First-principles data

triclinic Sr2Ca3V3O13 [No. 1] by r²SCAN+rVV10 → mean atomic volume 14 Å³ per atom
orthorhombic Ni2GeSb [No. 51] by DFT (r2SCAN) → mean atomic volume 15 Å³ per atom
monoclinic Cu3Cd2Zn2GaAl2Te8Se2 [No. 5] by DFT (r2SCAN) → mean atomic volume 28 Å³ per atom
monoclinic Sc2Hf3MoN6 [No. 12] by DFT (r2SCAN) → mean atomic volume 11 Å³ per atom
AgW4N6 [Pmm2] by DFT (r2SCAN) → mean atomic volume 12 Å³ per atom
Li2Ir [P63/mmc] by DFT (r2SCAN) → mean atomic volume 15 Å³ per atom
trigonal Ti2Os3As [No. 164] by DFT (r2SCAN) → mean atomic volume 14 Å³ per atom
rhombohedral Pt3Te2 [No. 155] by DFT (r2SCAN) → mean atomic volume 21 Å³ per atom
tetragonal W2Pt5Cu2 [No. 139] by DFT (r2SCAN) → mean atomic volume 14 Å³ per atom
cubic NaAu3TiTe4 [No. 215] by r²SCAN+rVV10 → mean atomic volume 30 Å³ per atom
monoclinic SrPb2NdGaTi3O12 [No. 4] by DFT (r2SCAN) → mean atomic volume 12 Å³ per atom
AuVO3 [Pbcm] by DFT (r2SCAN) → mean atomic volume 16 Å³ per atom
BeGeP2 [I-42d] by r²SCANh → mean atomic volume 17 Å³ per atom
hexagonal ordered AcSb0.5P0.5 [No. 194] by r²SCAN+rVV10 → mean atomic volume 35 Å³ per atom
GaAlSe3 [Cc] by r²SCAN+rVV10 → mean atomic volume 25 Å³ per atom
tetragonal TaW2B2 [No. 127] by DFT (r2SCAN) → mean atomic volume 12 Å³ per atom